Simulation summary

## La2PdAu3Ga4 (P-4m2)
DFT-r2SCAN results
magnitude of e²qQ/h at the Pd site: 50.0 MHz
highest-frequency Pd NQR line: 15.0 MHz

## BaPtAuAl₅ (Imm2)
DFT-r2SCAN results
Re εr at 633 nm wavelength: 2.5
ε2 at 633 nm: 20

## Sc₂Co₃Cu (R-3m)
DFT-r2SCAN results
ρλ figure of merit along the worst transport axis: 14.3 ×10⁻¹⁶ Ω m²
spin polarization P of the electric current: 37 %

## CrO3 (C2/c)
r2SCAN+rVV10 results
splitting of the top two valence bands: 0.00 eV

## NiSiF6 (P-31c)
r2SCAN+U results
effective hole mass parallel to the ab plane: 25 mₑ

## AcTc₂O₈Br (C2/m)
r2SCAN shifted to the HSE06 gap results
index of refraction along b at a wavelength of 589 nm: 1.98
index of refraction at 30° to the a-axis for a wavelength of 589 nm: 2.01
refractive index at 589 nm at 35° to the c axis: 2.03

## Nb₄Fe₄Si₇ (I4/mmm)
DFT-r2SCAN results
4d-projected electron count per Nb site in the occupied bands: 4.4
occupied Nb 4d band center relative to the Fermi level: -2.76 eV
3d-projected electron count per Fe site in the occupied bands: 7.0
occupied Fe 3d band center relative to the Fermi level: -2.53 eV
3p-projected electron count per Si site in the occupied bands: 2.8
occupied Si 3p band center relative to the Fermi level: -4.34 eV

## SrIn6Sn (Cmmm)
DFT-r2SCAN results
N(EF) including spin-orbit coupling: 0.48 per eV per atom

## cubic antiperovskite Ca₃PN
DFT-r2SCAN results
average Bader volume per Ca atom: 14.0 Å³
average Bader volume per P atom: 43.5 Å³
average Bader volume per N atom: 18.3 Å³

## MgNiCuZn (F-43m)
DFT-r2SCAN results
formation energy per atom: -0.12 eV atom⁻¹

## HfCu₈In₃ (R3m)
DFT-r2SCAN results
Re εr at 633 nm wavelength: -16
ε2 at 633 nm: 27

## Ta₅Ga₂As (Fmmm)
DFT-r2SCAN results
mean atomic volume: 16.5 Å³ per atom

## V(NH₃)₃F₃ (P2₁/c)
r2SCAN+U+rVV10 results
energy above the hull (EAH): 0.0 meV/atom
theoretical density: 2.01 g/cm^3

## Ba₂Pd₅Ag₅ (Pmmm)
DFT-r2SCAN results
5p-projected electron count per Ba site in the occupied bands: 6.0
occupied Ba 5p band center relative to the Fermi level: -13.58 eV
4d-projected electron count per Pd site in the occupied bands: 9.6
occupied Pd 4d band center relative to the Fermi level: -2.12 eV
4d-projected electron count per Ag site in the occupied bands: 9.9
occupied Ag 4d band center relative to the Fermi level: -4.72 eV

## Sr₈MgAg₂ (C2/m)
DFT-r2SCAN results
ρλ figure of merit along the worst transport axis: 45.1 ×10⁻¹⁶ Ω m²

## Ba₃Ni₂P₄ (C2/m)
DFT-r2SCAN results
spectral reflectance R(λ) at 450 nm: 31 %
spectral reflectance R(λ) at 550 nm: 31 %
spectral reflectance R(λ) at 633 nm: 30 %
spectral reflectance R(λ) at 650 nm: 31 %

## KAgBeCl₄ (P2₁/m)
r2SCAN+rVV10 results
formation energy per atom: -1.60 eV atom⁻¹

## Mg₄In₄Sn (I4/mmm)
DFT-r2SCAN results
Mg-site Vzz: 0.07 ×10²¹ V/m²
Mg quadrupolar asymmetry parameter ηQ: 0.40
magnitude of e²qQ/h at the Mg site: 0.324 MHz
highest-frequency Mg NQR line: 0.094 MHz
In-site Vzz: 3.87 ×10²¹ V/m²
In quadrupolar asymmetry parameter ηQ: 0.33

## Gd₂Pd₂Pb (P4/mbm)
DFT-r2SCAN results
remark: metallic, and in good metals electrons carry most of the heat
bulk/shear modulus ratio: 2.71
speed of sound (longitudinal): 3.50 km/s
transverse acoustic velocity: 1.74 km/s
average sound speed v_avg: 1.96 km/s
θD: 205 K
minimum lattice contribution to the thermal conductivity: 0.48 W m-1 K-1

## MgNiIn (Fddd)
DFT-r2SCAN results
spectral position of the reflectivity minimum: 510 nm
reflectance at the dip: 51 %

## RhIrPt₂ (P4/nmm)
DFT-r2SCAN results
avg. Bader charge (Rh): 0.23 e
avg. Bader charge (Ir): 0.06 e
avg. Bader charge (Pt): -0.14 e

## C₅H₈ClNO₃ (P2₁2₁2₁)
r2SCAN+rVV10 results
electron effective mass: 4.30 mₑ

## LiPuBr₅ (C2/c)
r2SCAN+rVV10 shifted to the HSE06 gap results
theoretical blueshift of the absorption onset from the bandgap: 0.07 eV
direct absorption onset at α = 10 μm⁻¹: 2.46 eV
linear absorption coefficient (direct transitions, 589 nm): 3.6 per μm
η_max of an ideal 0.5 μm thick solar cell (direct transitions only): 22.0 %

## ZnNiTe3O8 (C2)
r2SCAN+U results
mean atomic volume: 14.5 Å³ per atom